Computed values

In-Ga-Zn oxide (amorphous, 1:3:6 metal atomic ratio), Ga atom (bonded to 4 O; 3.98 Å from the defect) at an O vacancy (charge 0; the missing O was bonded to 1 Ga and 3 Zn; nearest metals Zn at 1.5 Å, Zn at 1.6 Å, Zn at 1.9 Å, Ga at 2.6 Å and Zn at 3.1 Å); r²SCAN (remark: such values missed their lab check; a learned potential made the glass; includes a lasting rearrangement of the glass); ⁷¹Ga C_Q -17.7 MHz; asymmetry ηQ of the quadrupole coupling tensor 0.44
alpha-gallium mononitride, native N interstitial (N_i), charge state -1, Cs symmetry; PBEsol at r2SCAN's lattice; nitrogen–nitrogen bond distance in the defect centre 1.437 angstrom
V_O in a-In-Ga-O (In:Ga = 1:5), 180-atom supercell, sample 1; r²SCAN (remark: a learned potential made the glass; not checked against measurements); long-range Em from the lowest-energy site in the +2 charge state 1.58 eV
polar orthorhombic Hf0.5Zr0.5O2 (space group Pca2₁), ε = +2% (biaxial), (111) film, Hf16Zr16O64 SQS supercell, uniform P reversal along the tetragonal-mediated path; r2SCAN+rVV10 (remark: this method missed its lab check; real films switch at far lower fields); intrinsic coercive field from the maximum slope of the switching path, forward 11.5 MV/cm; backward intrinsic coercive field (maximum-slope estimate from the switching path) 11.1 MV/cm